DFT results

When O6 Se1 Y2 in I-42m is calculated with DFT-r2SCAN, the a-axis lattice constant is 4.033 Å, the c is 14.94 Å, the theoretical density is 4.822 g/cc, the avg. NN distance rNN is 1.919 Å, the distance from yttrium to the closest atom in its first coordination shell is 2.267 Å and the longest Y–X distance (X = first-shell neighbor) is 2.299 Å.
When Xe in P63/mmc is calculated with DD-r2SCANH, the extinction coefficient κ (λ = 589 nm) is 0.000.
When F6 Na1 Rb1 Rh1 in P312 is calculated with DFT-r2SCAN, the theoretical band gap Eg is 0.45 eV.
When Hf3 S2 Se6 Ti1 in P3m1 is calculated with SOGGA11 (remark: doubtful: the gap is so narrow that the bands may be inverted), the electron band mass is 1.12 m_e.